1. LaMn4Si2 [P42/mnm, #136]: DFT (r2SCAN) mean Bader basin volume (La) 21.1 Å³, mean Bader basin volume (Mn) 14.5 Å³, mean Bader basin volume (Si) 21.3 Å³
2. NaTcCl5 [C2/c, #15]: r2SCAN+rVV10 mean Bader basin volume (Na) 10.2 Å³, mean Bader basin volume (Tc) 12.5 Å³, mean Bader basin volume (Cl) 28.9 Å³